Simulation summary

NbOs3B2 (space group P6/mmm) by r2SCAN → V/N 12 Å³/atom
cubic DyRh3B (space group Pm-3m, cubic) by r2SCAN → formation enthalpy -0.9 eV per atom
monoclinic Tl2PdBr5Cl (space group Cm, monoclinic) by r²SCAN+rVV10 → calculated band gap 0.8 eV
tetragonal MnRuO4 (space group I41/a, tetragonal) by r²SCAN+U → formation enthalpy -1.6 eV per atom
Cs3Li3As2 (space group R-3m) by r2SCAN → indirect exciton binding energy including ionic screening 0.0407 eV, lowest exciton binding energy including phonon screening 0.0407 eV, ground-state exciton radius with lattice screening 15.8 angstrom, fraction of the lowest exciton's binding energy lost to lattice screening 59 %, upper phonon energy cutoff capturing nine-tenths of the lattice contribution to screening 24 meV
RuBe2 (space group P-62m) by PBE → V/N 10 Å³/atom
MnP-type ZrTe (space group Pnma) by PBE → formation enthalpy -0.9 eV per atom
orthorhombic Mg3VO4 (space group Cmmm, orthorhombic) by r2SCAN → ρ_calc 4.12 g cm⁻³, energy relative to competing phases 15 meV per atom, crystal binding energy relative to isolated atoms 5.42 eV per atom
Mg2ZnN2 (space group I4/mmm) by PBE → ρ_calc 3.86 g cm⁻³, energy relative to competing phases 41 meV per atom, crystal binding energy relative to isolated atoms 3.38 eV per atom
triclinic SiHIF2 (space group P-1, triclinic) by r²SCAN+D4 → formation enthalpy -1.8 eV per atom
rhombohedral Tl2C6S (space group R-3m, rhombohedral) by r²SCAN+rVV10 → shear modulus μ 40 GPa, E-modulus 100 GPa
orthorhombic NaLiSr2As2 (space group Ibam, orthorhombic) by r2SCAN → V/N 25 Å³/atom
orthorhombic La3Cu4Sn4 (space group Immm, orthorhombic) by r2SCAN → formation enthalpy -0.6 eV per atom
LiRhSe2 (space group P-3m1) by PBEsol → ρ_calc 6.35 g cm⁻³
orthorhombic Tl2Cu3O4 (space group Cmmm, orthorhombic) by r²SCAN+rVV10 → shear modulus μ 20.1 GPa, E-modulus 54.2 GPa
rutile MnF2 (space group P42/mnm) by r2SCAN → magnetic moment per atom 0.0 μB/atom